Computed values

Within r2SCAN meta-GGA, the (11-1) facet of Na4ZnTeO6 [C2/m] is found to have a surface energy per unit area of 0.8 J/m².
Ac2ZnO4 [P42/ncm] was studied in the study of doping limits (r2SCAN, against HSE06's band edges), where its EF − EV at the p-type doping limit equals -0.20 eV.
TiCuAl2 [P4/mmm] was studied in r2SCAN meta-GGA, where its formation energy per atom equals -0.4 eV per atom.
Within r2SCAN+rVV10, magnesium heptaboride [Cmmm] is found to have a formation energy per atom of 0.0 eV per atom.
LiMg14InSeS15 [Amm2] was studied in HSE06 hybrid DFT, where its formation energy per atom equals -1.5 eV per atom.
Within r2SCAN meta-GGA, NiIr2 [Immm] is found to have a theoretical bandgap energy of 0.0 eV.
RaZn7Sc16O32 [Cm] was studied in r2SCANh, where its theoretical bandgap energy equals 4.2 eV.
Within r2SCAN meta-GGA, LaAc2V2N6 [C2/m] is found to have a crystallographic density Dx of 7.99 g/cm^3, an energy relative to the most stable decomposition products of 5 meV per atom, an atomization energy per atom of 5.91 eV per atom and a DOS at the Fermi level of 0.25 per eV per atom.
HgCdBe2Te4 [I-4] was studied in DD-r2SCANH with spin-orbit coupling, where its theoretical bandgap energy equals 1.9 eV.
Within the study of doping limits (r2SCAN, against HSE06's band edges), CeThO4 [R-3m] is found to have an EF − EV at the p-type doping limit of 1.57 eV and an upper limit of the Fermi level under n-type doping, measured down from the CBM of -0.84 eV.
Within r2SCAN+rVV10, the (111) surface of Rh3In3Bi4 [Im-3m] is found to have an E_vac − EF of 4.0 eV.
Ge(As) in BiAs3O6 [P-1] was studied in derived from HSE06, and from the study of a defect (r2SCAN+rVV10, against HSE06's band edges), where its depth of the dopant acceptor level from the nearest band edge equals 1.88 eV.